Crystal, Symmetry, Case, Theory, Remark, Result, observed
2H-SiC, P63mc, +0.8% biaxial strain in the (11-20) plane, DFT (LDA), -, calculated lowest direct bandgap 3.879 eV, "unstrained SiC (3C, F-43m): smallest direct gap 6.0 eV (298 K)"
Ti2WAl3, #10, -, DFT (LDA), -, "near-Fermi-level density of states (DOS, window half-width ≈ 0.4 eV) 0.625 states/eV per atom", -
V2MoMn, #216, -, DFT-r2SCAN, -, "near-Fermi-level density of states (DOS, window half-width ≈ 0.2 eV) 0.560 states/eV per atom; average Fermi velocity 4.819 10⁵ m/s", -
SrAg5, #216, under 1.5 GPa, HISS, -, calculated electronic band gap 0.00 eV, -
FeSi-type RuSi, #198, -, SevenNet-0 (machine-learned potential), -, volume 13.0 A^3/atom, -
chalcopyrite AgAlTe2, -, -, B1WC, -, calculated lowest direct bandgap 2.012 eV, band gap 2.27 eV
CaZnGa2, #63, -, SevenNet-0 (machine-learned potential), -, lowest zone-center optical phonon frequency (negative if imaginary) 63.93 1/cm, -
Sc2SiGeO7, Cm, -, DFT-PBEsol, without LO-TO splitting, ω_max(Γ) 1068 1/cm, -
SrSnSe2, #166, -, PET-OMat-S (machine-learned potential), -, incompressibility 44 GPa, -
B5PAsSb3, #160, "biaxial ε∥ = +1.5%, (10-10) plane", B3LYP, -, calculated lowest direct bandgap 2.179 eV, -
LuMoN3, #40, -, DFT-r2SCAN, -, average electron effective mass 1.04 m0, -
Y2Sc2Si2N, #139, -, DFT-PBEsol, -, ΔEf -1.19 eV per atom, -